## intermetallic Sr$_2$Zn$_3$Ga$_4$Sn [P$\bar{4}$m2, No. 115]
PET-MAD-S 1.6 (machine-learned potential) results
lowest ω$_{opt}$(Γ) (< 0 if imaginary): 22.57 cm^-1

## C$_4$H$_{16}$Cl$_4$FeN$_2$ [P2$_1$/c, No. 14], at 1 GPa
HISS results
maximum local spin moment: 3.590 μ_B

## ordered Ba$_{0.5}$Sr$_{0.5}$TiO$_3$ [Pmm2, No. 25]
hybrid DFT (HSE06) results
a: 3.915 angstrom
b lattice parameter: 5.608 angstrom
cell length c: 5.636 angstrom
density ρ: 5.590 g/cm3
mean NN distance: 2.045 angstrom

## Au3In3S3Te2Se [Cm]
hybrid DFT (HSE06) results
remark: doubtful: this method may have relaxed the cell to another structure than the given one
atomic volume: 29.8 Å3/atom

## Ba$_2$CdSeO$_6$ [Fm$\bar{3}$m, No. 225]
PET-OMat-S (machine-learned potential) results
lowest ω$_{opt}$(Γ) (< 0 if imaginary): 42.34 cm^-1

## titanium tungsten germanide TiWGe [P4/nmm, No. 129]
DFT-LDA results
near-Fermi-level density of states (DOS, window half-width ≈ 0.2 eV): 0.751 states/eV per atom

## Ir7Ge3Si [P-6m2], on the lattice of Pt7Ge3Si
r2SCAN+D3(BJ)-ATM results
near-Fermi-level density of states (DOS, window half-width ≈ 0.4 eV): 0.712 states/eV per atom

## hafnium zirconium lead oxide Hf$_2$ZrPbO$_8$ [P$\bar{4}$2m, No. 111]
DFT (r2SCAN) results
orientationally averaged effective hole mass (harmonic average): 1.653 m₀
median optical transition energy: 8.318 eV

## Li$_2$BaSiSe$_4$ [I$\bar{4}$2m, No. 121]
DFT (PBEsol) results
atomic volume: 24.6 Å3/atom

## intermetallic Co$_2$NiSn [P4/mmm, No. 123]
hybrid DFT (HSE06) results
remark: doubtful: it relaxed to a cell whose proportions differ from the given one's by over 8%
speed of sound (shear waves, polycrystal): 2.038 km s⁻¹
Debye temperature from elastic wave velocities: 287.3 K

## Mg3Pd3P4 [P-43m]
MACE-MPA-0 (machine-learned potential) results
E$_f$: -0.39 eV atom⁻¹

## potassium barium mercury antimonide KBaHgSb [P$\bar{4}$3m, No. 215]
DFT-LDA results
remark: doubtful: it includes the strain energy of another functional's geometry
energy relative to the F$\bar{4}$3m ordering: 19.08 meV atom⁻¹

## intermetallic PtCo$_4$Al$_5$ [P4/m, No. 83]
DFT (PBEsol) results
atomic volume: 11.9 Å3/atom

## gold zinc germanide Au$_4$Zn$_4$Ge [I4/mmm, No. 139]
DFT-LDA results
atomic volume: 15.3 Å3/atom

## intermetallic IrNi$_3$Ag$_6$Al$_2$ [P3m1, No. 156]
PET-OMat-S (machine-learned potential) results
single-crystal elastic constant C11: 197.7 GPa
single-crystal elastic constant C12: 113.9 GPa
single-crystal elastic constant C13: 86.38 GPa
single-crystal elastic constant C33: 102.9 GPa
single-crystal elastic constant C44: 9.59 GPa

## Co2PdPtNi5 [P-1], P-1 order with 0% unlike pairs
DFT (r2SCAN) results
E$_f$: -0.02 eV atom⁻¹

## C$_{17}$H$_{22}$O$_5$S [P1, No. 1], at 1.5 GPa
DFT-LDA results
remark: doubtful
orientationally averaged effective hole mass (harmonic average): 4.837 m₀

## Y$_6$As$_2$SbBi$_3$ [C2/m, No. 12]
DFT (r2SCAN) results
E$_f$: -1.39 eV atom⁻¹

## hafnium niobium germanide Hf$_2$NbGe$_2$ [P4/mbm, No. 127], at the lattice parameters of Ti$_2$NbGe$_2$
hybrid DFT (HSE06) results
calculated band gap E$_g$: 0.00 eV

## intermetallic Ti$_2$TaMoRh$_2$ [P4mm, No. 99]
DFT (PBEsol) results
near-Fermi-level density of states (DOS, window half-width ≈ 0.2 eV): 0.981 states/eV per atom

## intermetallic RhNi$_3$Ag$_4$ [R3m, No. 160]
DFT (PBEsol) results
magnetization M: 0.20 μ_B/atom

## intermetallic Li$_7$Cu [Cmmm, No. 65], at the lattice parameters of Ag$_7$Cu
hybrid DFT (HSE06) results
calculated band gap E$_g$: 0.00 eV

## ordered Cd$_{0.8}$Zn$_{0.2}$S [R3m, No. 160], biaxial ε$_∥$ = +2.4%, (0001) plane
DFT (r2SCAN) results
orientationally averaged effective hole mass (harmonic average): 0.452 m₀
strain energy: 8.166 meV atom⁻¹
average in-plane stress (tensile positive): 2.361 GPa

## ordered Ga$_{0.5}$Al$_{0.5}$BP$_2$ [P3m1, No. 156]
hybrid DFT (HSE06) results
calculated smallest direct gap: 1.447 eV